First-principles data

r²SCAN+rVV10 gives NaCdInSb2 [P2/m] a volumetric mass density of 5.58 g/cm3, an energy above the lowest-energy combination of other phases of 44 meV atom⁻¹, a cohesive energy of 2.44 eV per atom and a density of states at the Fermi level of 0.02 per eV per atom.
r²SCAN+rVV10 gives the (231) surface of Co4Pd [I4/m] a surface energy of 2.51 J/m^2.
optB86b-vdW gives trigonal AlInZn2S5 [#156] a volume of 20.4 Å^3/atom.
r²SCAN gives orthorhombic Fe5N [#51] a volumetric mass density of 7.37 g/cm3, an energy above the lowest-energy combination of other phases of 41 meV atom⁻¹, a cohesive energy of 4.72 eV per atom and a density of states at the Fermi level of 0.50 per eV per atom.
In the lab, ZnAl2Se4 (I-4) shows a density of 4.3 g/cm³. r²SCAN predicts that tetragonal ZnAl2Se4 (zinc aluminum selenide) [#112] has a volumetric mass density of 3.89 g/cm3, an energy above the lowest-energy combination of other phases of 129 meV atom⁻¹ and a cohesive energy of 3.54 eV per atom.
LDA predicts that tetragonal PtCo2W [#119] has a GBT spin-spiral twist rate of 0 ° per nm.
r²SCAN+U predicts that triclinic WNiCu2O5 [#2] (remark: the magnetic order is undecided) has a maximum atomic magnetic moment μ_max of 1.71 μB, a magnetic polarization J of 0.00 T and an energy of the lowest non-ferromagnetic order relative to the ferromagnetic state of -6 meV per magnetic atom.
r²SCAN gives Cr2TiCN2 [P-3m1] a G of 180 GPa and a tensile modulus of 436 GPa.